aqueous half-reaction [Cu(C3H2O4)2(H2O)]²⁻ + e⁻ ⇌ [Cu(C3H2O4)2(H2O)]³⁻, ligand, in any protonation state: malonate; ωB97M-V/C-PCM//B3LYP-D4 with no outer waters and a literature proton hydration energy (remark: the same calculation in ωB97M-V/SMD missed its lab check); standard reduction potential vs. SHE: -0.62 V
beta-Ga2O3, oxygen divacancy (V_O–V_O), on the O site with 3 Ga neighbours at a mean 1.91 Å and the O site with 3 Ga neighbours at a mean 1.87 Å, net spin 1 μB at charge +1 and 0 μB at charge 0, in a metastable form at charge 0; hybrid DFT (HSE06) (remark: one charge is never the lowest (negative U)); ΔQ (+1/0): 3.89 amu^½ Å; largest atom displacement on changing charge state, +1/0: 0.29 angstrom
the gas-phase dissociative electron attachment e⁻ + GaEtCl → GaCl⁻ + C2H5; ωB97M-V//ωB97X-D3(BJ) (remark: not checked against measurements); thermochemical threshold at 0 K: 0.47 eV
the gas-phase dissociative electron attachment e⁻ + InCl2(NEt2) → InCl2⁻ + NEt2; r2SCAN-D4//ωB97X-D3(BJ) (remark: not checked against measurements); thermochemical threshold at 0 K: -1.10 eV